crystal; symmetry; case; theory; remark; result; expt.
AlLa2Y; P4/mmm, no. 123; at the lattice parameters of MgLa2Y; r2SCAN meta-GGA; -; lowest optical-branch frequency at the BZ center (negative for an imaginary mode) -39.27 cm^-1; -
Sc2IrCu; Fm-3m, no. 225; +2.4% biaxial (110) strain at constant perpendicular cell length; r2SCAN meta-GGA; -; lowest optical-branch frequency at the BZ center (negative for an imaginary mode) 83.87 cm^-1; -
Mn2AlB2 MAB phase; -; uniaxial strain ε = -2% along [100]; DFT (PBEsol); -; lowest optical-branch frequency at the BZ center (negative for an imaginary mode) 207.9 cm^-1; -
Ta2W2Co; I4/mmm, no. 139; -; EAM (force field); not the ground state; lowest optical-branch frequency at the BZ center (negative for an imaginary mode) 92.69 cm^-1; -
NbMo2; Cmcm, no. 63; -; PET-OMAD-S (machine-learned potential); -; lowest optical-branch frequency at the BZ center (negative for an imaginary mode) 141.0 cm^-1; -
ordered In1.5Al0.5P; Ibam, no. 72; -; PET-OMAD-S (machine-learned potential); -; lowest optical-branch frequency at the BZ center (negative for an imaginary mode) 28.03 cm^-1; -
Ga2Al2BP5; R3m, no. 160; +1.5% (10-10) biaxial strain; DFT (PBEsol); -; lowest optical-branch frequency at the BZ center (negative for an imaginary mode) 64.66 cm^-1; -
CaZrPt2Sn; I-4m2; -; DFT (PBEsol); -; lowest optical-branch frequency at the BZ center (negative for an imaginary mode) 80.72 cm^-1; -
ordered LaZn2Al0.5Ga1.5; C222, no. 21; -; r2SCAN meta-GGA; -; lowest optical-branch frequency at the BZ center (negative for an imaginary mode) 62.34 cm^-1; -
Ti2Cr; Cmcm, no. 63; -1.5% biaxial (001) strain at constant perpendicular cell length; r2SCAN meta-GGA; -; lowest optical-branch frequency at the BZ center (negative for an imaginary mode) 118.2 cm^-1; -
ScInS2; P63/mmc, no. 194; -1.5% (0001) biaxial strain; DFT (PBEsol); -; lowest optical-branch frequency at the BZ center (negative for an imaginary mode) 37.04 cm^-1; -
ordered Sn0.375Si0.125Ge0.5; Cm, no. 8; pressurized to 1 GPa; DFT (PBEsol); -; lowest optical-branch frequency at the BZ center (negative for an imaginary mode) 27.99 cm^-1; -
Pt2NiAl3; R3m, no. 160; +1% biaxial (11-20) strain at constant perpendicular cell length; r2SCAN meta-GGA; -; lowest optical-branch frequency at the BZ center (negative for an imaginary mode) 72.50 cm^-1; -
ordered In0.25Ga0.75P; Pm, no. 6; -; PBE0; -; lowest optical-branch frequency at the BZ center (negative for an imaginary mode) 64.46 cm^-1; -
CsICl6; R-3m, no. 166; -; DFT-LDA; -; "lowest optical-branch frequency at the BZ center (negative for an imaginary mode) -34.79 cm^-1; average electronic part of the relative permittivity 4.919; n_avg (long-wavelength limit, mean over directions) 2.218; linear birefringence (e-ray index minus o-ray index) 0.220"; -
SnGeSc2S5; R3m, no. 160; -; r2SCAN+rVV10; -; lowest optical-branch frequency at the BZ center (negative for an imaginary mode) 21.68 cm^-1; -
Pt5Cd; C2/m, no. 12; -; r2SCAN meta-GGA; -; lowest optical-branch frequency at the BZ center (negative for an imaginary mode) 77.58 cm^-1; -
Mo3S3Se2Te; P3m1; +1.6% uniaxial strain along [1-100], other dimensions held; GFN1-xTB (tight binding); doubtful: it relaxed to a cell whose proportions differ from the given one's by over 8%; lowest optical-branch frequency at the BZ center (negative for an imaginary mode) 17.72 cm^-1; -
ordered Sn0.25Ge0.75; R-3m, no. 166; -; r2SCAN meta-GGA; -; lowest optical-branch frequency at the BZ center (negative for an imaginary mode) 40.47 cm^-1; -
ZrPd3; Pm-3m, no. 221; -; r2SCAN meta-GGA; -; "lowest optical-branch frequency at the BZ center (negative for an imaginary mode) 134.1 cm^-1; electron-phonon mass enhancement parameter λ 0.119; electron mean free path at 300 K 46.33 nm"; -
KBe2BO3F2; R32, no. 155; -0.75% (10-10) biaxial strain; DFT (PBEsol); -; "lowest optical-branch frequency at the BZ center (negative for an imaginary mode) 75.06 cm^-1; average electronic part of the relative permittivity 2.230; n_avg (long-wavelength limit, mean over directions) 1.493"; unstrained KBe2BO3F2 (R32): refractive index = 1.41 (at 400 nm, along c)
Ca3YLu2Ni6; Cmmm, no. 65; -; PET-OMat-S (machine-learned potential); -; lowest optical-branch frequency at the BZ center (negative for an imaginary mode) 58.28 cm^-1; -
BaSb2Te4; R-3m, no. 166; -; rVV10; -; lowest optical-branch frequency at the BZ center (negative for an imaginary mode) 29.04 cm^-1; -
ordered SiS0.5Se1.5; C2, no. 5; -; r2SCAN meta-GGA; -; "lowest optical-branch frequency at the BZ center (negative for an imaginary mode) 71.91 cm^-1; mean κ_lat (T = 300 K) 7.123 W/mK; directionally averaged lattice thermal conductivity at 300 K without isotope scattering 7.434 W/mK"; -
cubic antiperovskite Sr3SnO; -; -1.2% (001) biaxial strain; DFT-LDA; -; lowest optical-branch frequency at the BZ center (negative for an imaginary mode) 83.63 cm^-1; -
ScVO4; P2/c, no. 13; uniaxial strain ε = -2.4% along [010]; r2SCAN+D3(BJ)-ATM; -; "lowest optical-branch frequency at the BZ center (negative for an imaginary mode) 138.4 cm^-1; average electronic part of the relative permittivity 6.113; n_avg (long-wavelength limit, mean over directions) 2.472"; -
ordered Ga0.75In0.25As0.5Sb0.5; Pmm2, no. 25; -; DFT (PBEsol); -; lowest optical-branch frequency at the BZ center (negative for an imaginary mode) 41.50 cm^-1; -
beta-AuSe; -; uniaxial strain ε = +1% along [001]; r2SCAN+D3(BJ); -; lowest optical-branch frequency at the BZ center (negative for an imaginary mode) 53.36 cm^-1; -
SrNiAgGa; R3m, no. 160; -; DFT (PBEsol); -; lowest optical-branch frequency at the BZ center (negative for an imaginary mode) 79.48 cm^-1; -
ScGaAlN3; Imm2; +1.5% uniaxial strain along [010]; r2SCAN meta-GGA; -; lowest optical-branch frequency at the BZ center (negative for an imaginary mode) -55.98 cm^-1; -
Ru2Pt3Ag; P4/mmm, no. 123; at the lattice parameters of Ru2Ni3Ag; MACE-MPA-0 (machine-learned potential); -; lowest optical-branch frequency at the BZ center (negative for an imaginary mode) 93.10 cm^-1; -
ordered Hf0.5Ti0.5PdW; Imm2, no. 44; uniaxial strain ε = +0.75% along [010]; r2SCAN meta-GGA; -; lowest optical-branch frequency at the BZ center (negative for an imaginary mode) -32.59 cm^-1; -